First-principles data

MACE-MPA-0 (machine-learned potential) predicts that trigonal In2BAs3 (P3m1) has a volume per atom of 24.5 Å3/atom.
PET-MAD-S 1.6 (machine-learned potential) gives RuO2 (P42/mnm) (-1% uniaxial strain along [001]) (remark: without LO-TO splitting) a maximum zone-center phonon frequency (no LO-TO splitting) of 690 cm⁻¹. Measurements on unstrained RuO2 (rutile, P42/mnm) find a highest zone-centre phonon of 716 cm⁻¹ (single crystal, B2g, highest of Raman-active modes only, Raman scattering).